Computed values

a-Si2N2O, reaction Si-O + H2 → Si-H + H-O of one molecule with one Si-O bond, one bond chosen for a low TS, 1.64 Å long, coordination 1 O + 3 N at the attacked Si and 2 Si at the leaving O, angle at that O 115°
functional: transition-state theory on r²SCAN+rVV10
remark: not checked against measurements; a learned potential made the glass; may be several orders of magnitude too high; the attacked bond doesn't fully break; no tunnelling or back reaction
log₁₀ k (k in s⁻¹, from the reactant complex, 25 °C): -15.8
log10 of the reaction rate per bond in s⁻¹ at 25 °C, in equilibrium with the gas at 1 bar: -22.7

gas-phase reaction Hf(CH3)2Cp2 → Hf(CH2)Cp2 + CH4
functional: transition-state theory on ωB97M(2)//PBE0-D3(BJ) with Lindemann falloff
remark: the same calculation in ωB97M-V missed its lab check on main-group rates
log10 of the rate coefficient in s⁻¹ at 300 °C with N2 as bath gas at 100 Pa: -3.7

outward diffusion of C at the Ru/Si-terminated CsCl-type RuSi(110) surface, absorbed C (up to 2.15 Å deep) to adsorbed, each in its lowest-energy site, 1.4 atoms/nm²
functional: BEEF-vdW + harmonic transition-state theory on rescaled rev-vdW-DF2 geometries and vibrations
remark: not checked against measurements
log10 of the rate coefficient in 1/s at 200 °C: 11.1
log10 of the rate coefficient in 1/s at 300 °C: 11.5
log10 of the rate coefficient in 1/s at 400 °C: 11.7

hydrogen ingress at the (111) face of palladium, hydrogen coverage 1.7 nm⁻², from the most favorable site at most 2.15 Å beneath the surface to the most favorable one 2.15–4.3 Å beneath it, neglecting quantum tunneling
functional: r²SCAN+rVV10 + harmonic transition-state theory on rescaled rev-vdW-DF2 geometries and vibrations
log10 of the rate coefficient in 1/s at 200 °C: 9.1
log10 of the rate coefficient in 1/s at 300 °C: 9.8
log10 of the rate coefficient in 1/s at 400 °C: 10.3